Calculated properties

Task: estimate the HSE06 on r²SCAN geometries result for an O atom (neighbours Ga at 1.91 Å (which has 5 O), In at 2.10 Å (5 O), In at 2.17 Å (6 O); 2.4 Å from the defect) at an O vacancy holding one H (charge +1; as H on metal; the missing O was bonded to 1 In and 3 Ga; nearest metals Ga at 2.0 Å, Ga at 2.3 Å, Ga at 2.4 Å, In at 2.5 Å and Ga at 3.7 Å) in InGaZnO4 in the amorphous state (remark: such values missed their lab check; a learned potential made the glass).
Answer: ¹⁷O quadrupole coupling C_Q (eQV_zz/h) 6.55 MHz and EFG asymmetry parameter η 0.17